First-principles data

Re4Mn9Co in P63/mmc by DFT-PBE -> formation energy 0.34 eV per atom
Si5Ge6C in P3m1 by MS2 -> formation energy 0.25 eV per atom
KAgGe2H6 in Pm by DFT-PBEsol -> formation energy 0.08 eV per atom
SrCu4Sn2 in I4/mcm by DFT-r2SCAN -> formation energy -0.23 eV per atom
HgNiC4N4S4 in I-4 by DFT-PBEsol -> formation energy 0.28 eV per atom
WFeIr2 in P4/mmm by DFT-HSE06 -> formation energy 0.10 eV per atom
PtNi2Ge in I-4m2 by MACE-MPA-0 (machine-learned potential) -> formation energy -0.26 eV per atom
Ni3Cu7 in C2/m by SOGGA11 (remark: doubtful: it includes the strain energy of another functional's geometry) -> formation energy 0.09 eV per atom
CdI2-type HfSe2 by HSE06+D3(BJ) -> formation energy -1.54 eV per atom
MgZrPd2 in Cmmm by PET-MAD-S 1.6 (machine-learned potential) (remark: doubtful: it relaxed to a cell whose proportions differ from the given one's by over 8%) -> formation energy -0.67 eV per atom
Sn3As2Se6 in P-3 by PET-MAD-S 1.6 (machine-learned potential) -> formation energy -0.25 eV per atom
Fe2AlSi in P4/mmm by r2SCAN-L -> formation energy -0.36 eV per atom